DFT results

compound, symmetry, method, result
Na3RhCl6, P-31c, r2SCAN + spin-orbit coupling, SOC-induced valence-band spin splitting 0.00 meV; linear-in-k valence-band spin-splitting parameter 0.00 eV Å; CB spin splitting 0.00 meV; linear spin-splitting coefficient of the conduction band 0.00 eV Å
C11H14N2O7S, P21, r2SCAN + spin-orbit coupling, SOC-induced valence-band spin splitting 1 meV; CB spin splitting 0.00 meV
Ag5SbSe4, Cmc21, r2SCAN + spin-orbit coupling, SOC-induced valence-band spin splitting 13 meV; linear-in-k valence-band spin-splitting parameter 0.24 eV Å; CB spin splitting 0.00 meV; linear spin-splitting coefficient of the conduction band 0.19 eV Å
C11H17N3O4S, P-1, r2SCAN + spin-orbit coupling, SOC-induced valence-band spin splitting 0.00 meV; linear-in-k valence-band spin-splitting parameter 0.00 eV Å; CB spin splitting 0.00 meV; linear spin-splitting coefficient of the conduction band 0.00 eV Å
Bi2PdO5, Pnma, r2SCAN + spin-orbit coupling, SOC-induced valence-band spin splitting 0.00 meV; linear-in-k valence-band spin-splitting parameter 0.00 eV Å; CB spin splitting 0.00 meV; linear spin-splitting coefficient of the conduction band 0.00 eV Å
NaPtIrO4, Imma, r2SCAN + spin-orbit coupling, SOC-induced valence-band spin splitting 0.00 meV; linear-in-k valence-band spin-splitting parameter 0.00 eV Å; CB spin splitting 0.00 meV; linear spin-splitting coefficient of the conduction band 0.00 eV Å
K3Ag(SCN)4, P21/c, r2SCAN + spin-orbit coupling, SOC-induced valence-band spin splitting 0.00 meV; linear-in-k valence-band spin-splitting parameter 0.00 eV Å; CB spin splitting 0.00 meV; linear spin-splitting coefficient of the conduction band 0.00 eV Å
Rb3Rh2H9, P63/mmc, r2SCAN + spin-orbit coupling, SOC-induced valence-band spin splitting 0.00 meV; linear-in-k valence-band spin-splitting parameter 0.00 eV Å; CB spin splitting 0.00 meV; linear spin-splitting coefficient of the conduction band 0.00 eV Å
RaPbCl4, P4/mmm, r2SCAN + spin-orbit coupling, SOC-induced valence-band spin splitting 0.00 meV; linear-in-k valence-band spin-splitting parameter 0.00 eV Å; CB spin splitting 0.00 meV; linear spin-splitting coefficient of the conduction band 0.00 eV Å
LaCuSnS3, P21/m, r2SCAN + spin-orbit coupling, SOC-induced valence-band spin splitting 0.00 meV; linear-in-k valence-band spin-splitting parameter 0.00 eV Å; CB spin splitting 0.00 meV; linear spin-splitting coefficient of the conduction band 0.00 eV Å
InSnF3, P21/m, r2SCAN + spin-orbit coupling, SOC-induced valence-band spin splitting 0.00 meV; linear-in-k valence-band spin-splitting parameter 0.00 eV Å; CB spin splitting 0.00 meV; linear spin-splitting coefficient of the conduction band 0.00 eV Å
Na2GeSe3, P21/c, r2SCAN + spin-orbit coupling, SOC-induced valence-band spin splitting 0.00 meV; linear-in-k valence-band spin-splitting parameter 0.00 eV Å; CB spin splitting 0.00 meV; linear spin-splitting coefficient of the conduction band 0.00 eV Å
KNa2IrN2, Pnnm, r2SCAN + spin-orbit coupling, SOC-induced valence-band spin splitting 0.00 meV; linear-in-k valence-band spin-splitting parameter 0.00 eV Å; CB spin splitting 0.00 meV; linear spin-splitting coefficient of the conduction band 0.00 eV Å
Ba2LuTaO6, Fm-3m, r2SCAN + spin-orbit coupling, SOC-induced valence-band spin splitting 0.00 meV; linear-in-k valence-band spin-splitting parameter 0.00 eV Å; ΔSO (conduction band) 0.29 eV; CB spin splitting 0.00 meV; linear spin-splitting coefficient of the conduction band 0.00 eV Å
Li2PdRh2O6, C2/m, r2SCAN + spin-orbit coupling, SOC-induced valence-band spin splitting 0.00 meV; linear-in-k valence-band spin-splitting parameter 0.00 eV Å; CB spin splitting 0.00 meV; linear spin-splitting coefficient of the conduction band 0.00 eV Å
Tl3Y2BiSe6, C2/m, r2SCAN + spin-orbit coupling, SOC-induced valence-band spin splitting 0.00 meV; linear-in-k valence-band spin-splitting parameter 0.00 eV Å; CB spin splitting 0.00 meV; linear spin-splitting coefficient of the conduction band 0.00 eV Å
YCoTeO6, P-31c, r2SCAN + spin-orbit coupling, SOC-induced valence-band spin splitting 0.00 meV; linear-in-k valence-band spin-splitting parameter 0.00 eV Å; CB spin splitting 0.00 meV; linear spin-splitting coefficient of the conduction band 0.00 eV Å
C15H18N4, P-1, r2SCAN + spin-orbit coupling, SOC-induced valence-band spin splitting 0.00 meV; linear-in-k valence-band spin-splitting parameter 0.00 eV Å; CB spin splitting 0.00 meV; linear spin-splitting coefficient of the conduction band 0.00 eV Å
Rb3Bi3ZrS8, R-3m, r2SCAN + spin-orbit coupling, SOC-induced valence-band spin splitting 0.00 meV; linear-in-k valence-band spin-splitting parameter 0.00 eV Å; CB spin splitting 0.00 meV; linear spin-splitting coefficient of the conduction band 0.00 eV Å
LiBe2AsH2, P21/m, r2SCAN + spin-orbit coupling, SOC-induced valence-band spin splitting 0.00 meV; linear-in-k valence-band spin-splitting parameter 0.00 eV Å; CB spin splitting 0.00 meV; linear spin-splitting coefficient of the conduction band 0.00 eV Å
CsRbCN2, Cm, r2SCAN + spin-orbit coupling, SOC-induced valence-band spin splitting 0.00 meV; CB spin splitting 0.00 meV
C5H5CdCl3N4, P21/c, r2SCAN + spin-orbit coupling, SOC-induced valence-band spin splitting 0.00 meV; linear-in-k valence-band spin-splitting parameter 0.00 eV Å; CB spin splitting 0.00 meV; linear spin-splitting coefficient of the conduction band 0.00 eV Å
PbYAgF6, P-31c, r2SCAN + spin-orbit coupling, SOC-induced valence-band spin splitting 0.00 meV; linear-in-k valence-band spin-splitting parameter 0.00 eV Å; CB spin splitting 0.00 meV; linear spin-splitting coefficient of the conduction band 0.00 eV Å
KLiCeS3, P21/m, r2SCAN + spin-orbit coupling, SOC-induced valence-band spin splitting 0.00 meV; linear-in-k valence-band spin-splitting parameter 0.00 eV Å; CB spin splitting 0.00 meV; linear spin-splitting coefficient of the conduction band 0.00 eV Å